the elementary step MoF₆* → MoF₅* + F* on Si-covered Mo(110) with 10.7 preadsorbed Si atoms per nm² (A = 1.12 nm²) was studied in RPBE//rev-vdW-DF2 (remark: the surface itself rearranges; only an estimate, as no saddle converged; the clean surface's value is doubtful; further bonds break past the saddle; the top lies below the separated reactants or products), where its energy of the transition state less that on the clean surface, both relative to the gas equals -0.14 eV.
the surface reaction CO₂_ads → CO_ads + O_ads on Ru(101̄5) with 8.9 × 10¹⁴ cm⁻² of preadsorbed O (A = 1.35 nm²) was studied in r²SCAN+rVV10//rev-vdW-DF2 (remark: the same calculation in rev-vdW-DF2 missed its lab check on clean surfaces' barriers; the barrier may be too high, as the path starts above the reactants' lowest state; the layer rearranges into a higher form than its reference, and a lower one may exist; the search may have missed a lower arrangement of the layer; it binds differently on the clean surface), where its energy of the transition state less that on the clean surface, both relative to the gas equals 1.43 eV.